Calculated properties

At the r2SCAN+rVV10+SOC level, Cd6Zr (#225) shows a calculated band gap of 0.00 eV.
At the r2SCAN meta-GGA level, Al10CuIr (#47) (superlattice, 2/2 stacking) shows an atomic volume of 15.1 Å³/atom.
According to PET-OMat-S (machine-learned potential), CoNiPd2Pt2 (#11) (superlattice, 2/2 stacking) has an enthalpy of formation of -0.06 eV/atom.
At the MGGAC level, Sn2Ta3Zr (#42) shows an electronic density of states near the Fermi level (within about 0.4 eV) of 0.620 states/eV per atom.
At the MACE-MPA-0 (machine-learned potential) level, Co2CuPdPtSi (#115) (superlattice, 4/4 stacking) shows an enthalpy of formation of 0.02 eV/atom.
According to DFT (PBEsol), SmCoSi (P4/nmm) has an electronic density of states near the Fermi level (within about 0.4 eV) of 2.870 states/eV per atom, an electron spin polarization in an energy window around EF of 77.42 % and a maximum atom-resolved spin moment of 5.487 μB.
At the HSE06 hybrid DFT level, As2Ga3In3Sb4 (#21) (superlattice, 1/1 stacking) shows a calculated band gap of 0.00 eV.
At the r2SCAN meta-GGA level, Mg2TiVIr2Zn2 (P-4m2) (1 + 1 superlattice) shows an electronic density of states near the Fermi level (within about 0.4 eV) of 0.557 states/eV per atom.
At the DFT (PBEsol) level, ZrTiMn2Co2Ga2 (P-4m2) (1 + 1 superlattice) shows an electronic density of states near the Fermi level (within about 0.4 eV) of 1.058 states/eV per atom, an electron spin polarization in an energy window around EF of -60.99 % and a maximum atom-resolved spin moment of 0.901 μB.
According to r2SCAN meta-GGA, HfTiAs (I4/mmm) (1 + 1 superlattice) has a calculated band gap of 0.00 eV.
According to DFT (PBEsol), Pd3CuAgSb (Pmma) (2 + 2 superlattice) has an electronic density of states near the Fermi level (within about 0.4 eV) of 0.404 states/eV per atom, a Voigt–Reuss–Hill shear modulus of 45.66 GPa, a Young's modulus E in the Hill approximation of 124.9 GPa, a Poisson's ratio (Voigt–Reuss–Hill average) of 0.368, a longitudinal sound velocity vl (polycrystalline) of 4.456 km/s and a transverse sound velocity vt of the polycrystalline aggregate of 2.036 km/s.
According to vdW-DF-C09, LaAlSe2 (Pm) has a calculated band gap of 0.22 eV.
According to r2SCAN meta-GGA, HfNi4Si4Zr (#65) (superlattice, 1/1 stacking) has a theoretical density of 7.624 g/cm³, an average nearest-neighbour interatomic distance of 2.374 Å, a lattice parameter along the a axis of 5.287 Å, a unit cell dimension b of 9.614 Å, a c of 5.286 Å and a mean Hf–neighbor distance (16 nearest neighbors) of 2.964 Å.
At the HSE06 hybrid DFT level, CoGe2V (#129) shows an electronic density of states near the Fermi level (within about 0.4 eV) of 0.420 states/eV per atom.
According to DFT-LDA, PdPtSb2Tm2 (#115) (superlattice, 1/1 stacking) has an electronic density of states near the Fermi level (within about 0.4 eV) of 3.308 states/eV per atom, an electron spin polarization in an energy window around EF of -85.18 % and a maximum atom-resolved spin moment of 1.460 μB.
According to DFT (PBEsol), C3N6ScY (#8) (superlattice, 1/1 stacking) (remark: doubtful) has a harmonic mean of the directional hole effective masses of 1.288 m₀.